Calculated properties

According to ωB97M-V//r²SCAN+rVV10, SiH(NMe2)3 adsorbed on bare monoclinic HfO2(001) (coverage 0.95 per nm², reacted: split into SiC4H13N2 (on Hf and O) and C2H6N (on Hf), 1 Si-N bond opened) (remark: not checked against measurements; the surface is metastable, as it has a lower form; other products may be lower) has a reactive chemisorption energy, gas-phase reference (negative = exothermic) of -3.67 eV.